At the hybrid DFT (HSE06) level, the Al<sub>Hf</sub>–F<sub>O</sub> pair in polar orthorhombic HfO<sub>2</sub> (Pca2<sub>1</sub>, #29) (-1 charge state, spin-1/2, at the O site with 3 Hf neighbors at an average distance of 2.10 Å, near-C1 symmetry) (remark: this charge is never the stable one; the electron may be partly the host's own) shows a net unpaired spin on all aluminum atoms combined of 0.00 electrons, a net unpaired spin on all fluorine atoms combined of 0.07 electrons, a net unpaired spin on all hafnium atoms combined of 0.62 electrons and a net unpaired spin on all oxygen atoms combined of 0.31 electrons.